Calculated properties

Sn5OTe4 (R-3m) was studied in GGA-PBEsol, where its calculated bandgap energy equals 0.00 eV. KYIn2Cl6 (R3) (+3% shear strain between [1-100] and [0001]) was studied in DD-RSH-CAM, where its calculated bandgap energy equals 5.82 eV. Bi2AsSeCl (I-4m2) (at 2 GPa) was studied in WC, where its calculated bandgap energy equals 0.00 eV. Mg3PbSe2Te2 (Fmm2) was studied in HSE06, where its calculated bandgap energy equals 2.00 eV. Within GGA-PBEsol, YGe2 (P6/mmm) is found to have a calculated bandgap energy of 0.00 eV. In the lab, YGe2 (Cc (tetragonal), I41/amd) shows a band gap of 0 eV (a metal, no gap). RbCrS2O8 (P-3) was studied in HSE06, where its calculated bandgap energy equals 5.01 eV. Ti5Te4 (I4/m) was studied in TM, where its calculated bandgap energy equals 0.00 eV. Within HSE06+D3, BaAs2O4 (R-3m) is found to have a calculated bandgap energy of 3.31 eV.